DFT results

Calculations on scheelite-type lithium scandium tetrafluoride with r²SCAN yield an rms thermal displacement of Li atoms parallel to c at 298 K of 0.132 Å, a Li RMS displacement ⊥ c at 298 K of 0.103 Å, an rms thermal displacement of Sc atoms parallel to c at 298 K of 0.072 Å, a Sc RMS displacement ⊥ c at 298 K of 0.082 Å, an rms thermal displacement of F atoms parallel to c at 298 K of 0.099 Å and a F RMS displacement ⊥ c at 298 K of 0.103 Å. With r2SCAN+U, we obtain for ZnAlCrO4 (Imma) a √⟨u_a²⟩ of Zn at 298 K of 0.067 Å, a b-axis RMS displacement of Zn at 298 K of 0.067 Å, an rms thermal displacement of Zn atoms parallel to c at 298 K of 0.066 Å, a √⟨u_a²⟩ of Al at 298 K of 0.056 Å, a b-axis RMS displacement of Al at 298 K of 0.062 Å and an rms thermal displacement of Al atoms parallel to c at 298 K of 0.058 Å. With r²SCAN, we obtain for the potassium niobium sulfide KNbS2 (P6_3/mmc) an rms thermal displacement of K atoms parallel to c at 298 K of 0.096 Å, a K RMS displacement ⊥ c at 298 K of 0.113 Å, an rms thermal displacement of Nb atoms parallel to c at 298 K of 0.063 Å, a Nb RMS displacement ⊥ c at 298 K of 0.063 Å, an rms thermal displacement of S atoms parallel to c at 298 K of 0.071 Å and a S RMS displacement ⊥ c at 298 K of 0.077 Å. Calculations on N8O6P6Sr3 (P-3) with r²SCAN yield an rms thermal displacement of N atoms parallel to c at 298 K of 0.083 Å and a N RMS displacement ⊥ c at 298 K of 0.076 Å. With r2SCAN+rVV10, we obtain for the cesium zirconium selenide Cs2ZrSe3 (Cmcm) a √⟨u_a²⟩ of Se at 298 K of 0.218 Å, a b-axis RMS displacement of Se at 298 K of 0.174 Å and an rms thermal displacement of Se atoms parallel to c at 298 K of 0.150 Å. Calculations on Be3Al2Si6O18 (beryllium aluminum silicate) (P6/mcc) with r²SCAN yield an rms thermal displacement of O atoms parallel to c at 298 K of 0.084 Å and an O RMS displacement ⊥ c at 298 K of 0.077 Å. With r2SCAN+rVV10, we obtain for the cesium cadmium bromide Cs7Cd3Br13 (I4/mcm) an rms thermal displacement of Cs atoms parallel to c at 298 K of 0.175 Å, a Cs RMS displacement ⊥ c at 298 K of 0.208 Å, an rms thermal displacement of Cd atoms parallel to c at 298 K of 0.143 Å, a Cd RMS displacement ⊥ c at 298 K of 0.174 Å, an rms thermal displacement of Br atoms parallel to c at 298 K of 0.186 Å and a Br RMS displacement ⊥ c at 298 K of 0.205 Å. With r2SCAN+rVV10, we obtain for AgIn3P2Te2 (P-4m2) an rms thermal displacement of Te atoms parallel to c at 298 K of 0.117 Å and a Te RMS displacement ⊥ c at 298 K of 0.148 Å. With r2SCAN+rVV10, we obtain for AgBiP2Se6 (R-3) an rms thermal displacement of Se atoms parallel to c at 298 K of 0.200 Å and a Se RMS displacement ⊥ c at 298 K of 0.141 Å. Calculations on the calcium hafnium zirconium oxide Ca2HfZrO6 (P2_1/c) with r²SCAN yield a √⟨u_a²⟩ of Ca at 298 K of 0.082 Å, a b-axis RMS displacement of Ca at 298 K of 0.079 Å, an rms thermal displacement of Ca atoms parallel to c at 298 K of 0.089 Å, a √⟨u_a²⟩ of Hf at 298 K of 0.057 Å, a b-axis RMS displacement of Hf at 298 K of 0.055 Å and an rms thermal displacement of Hf atoms parallel to c at 298 K of 0.056 Å. Calculations on AgAlSe2 (silver aluminium selenide) (P-4m2) with r2SCAN+rVV10 yield an rms thermal displacement of Ag atoms parallel to c at 298 K of 0.152 Å, an Ag RMS displacement ⊥ c at 298 K of 0.216 Å, an rms thermal displacement of Al atoms parallel to c at 298 K of 0.126 Å, an Al RMS displacement ⊥ c at 298 K of 0.118 Å, an rms thermal displacement of Se atoms parallel to c at 298 K of 0.127 Å and a Se RMS displacement ⊥ c at 298 K of 0.134 Å. With r2SCAN+rVV10, we obtain for C6H15BrN3NaO3 (P31c) an rms thermal displacement of N atoms parallel to c at 298 K of 0.163 Å, a N RMS displacement ⊥ c at 298 K of 0.133 Å, an rms thermal displacement of H atoms parallel to c at 298 K of 0.201 Å, a H RMS displacement ⊥ c at 298 K of 0.193 Å, an rms thermal displacement of Br atoms parallel to c at 298 K of 0.159 Å and a Br RMS displacement ⊥ c at 298 K of 0.132 Å. Calculations on BaGa(BO3)F2 (P63/m) with r²SCAN yield an rms thermal displacement of O atoms parallel to c at 298 K of 0.119 Å, an O RMS displacement ⊥ c at 298 K of 0.075 Å, an rms thermal displacement of F atoms parallel to c at 298 K of 0.093 Å and a F RMS displacement ⊥ c at 298 K of 0.121 Å. With r2SCAN+rVV10, we obtain for Ba2GeSe4 (P2_1/m) a √⟨u_a²⟩ of Se at 298 K of 0.132 Å, a b-axis RMS displacement of Se at 298 K of 0.143 Å and an rms thermal displacement of Se atoms parallel to c at 298 K of 0.120 Å. With r²SCAN, we obtain for the cobalt uranium sulfide CoU2S5 (C2/c) a √⟨u_a²⟩ of Co at 298 K of 0.106 Å, a b-axis RMS displacement of Co at 298 K of 0.106 Å, an rms thermal displacement of Co atoms parallel to c at 298 K of 0.129 Å, a √⟨u_a²⟩ of U at 298 K of 0.088 Å, a b-axis RMS displacement of U at 298 K of 0.093 Å and an rms thermal displacement of U atoms parallel to c at 298 K of 0.076 Å. Calculations on the cesium iridium hydride Cs3Ir2H9 (P6_3/mmc) with r²SCAN yield an rms thermal displacement of Cs atoms parallel to c at 298 K of 0.181 Å, a Cs RMS displacement ⊥ c at 298 K of 0.162 Å, an rms thermal displacement of Ir atoms parallel to c at 298 K of 0.135 Å, an Ir RMS displacement ⊥ c at 298 K of 0.137 Å, an rms thermal displacement of H atoms parallel to c at 298 K of 0.196 Å and a H RMS displacement ⊥ c at 298 K of 0.206 Å.